Computed values

At the rev-vdW-DF2 level, solid Cr(C5Me5)(C6H10)(NO) (C6H10 has SMILES C=C(C)C(=C)C) (molecular crystal, space group P21/c, 4 formula units per primitive cell) shows a d_avg(Cr–N) of 1.658 angstrom, a d_avg(Cr–C) of 2.202 angstrom, a closest approach of carbon and hydrogen atoms in different molecules of 2.69 angstrom, a shortest intermolecular d(H···H) of 2.14 angstrom and a closest approach of oxygen and hydrogen atoms in different molecules of 2.51 angstrom.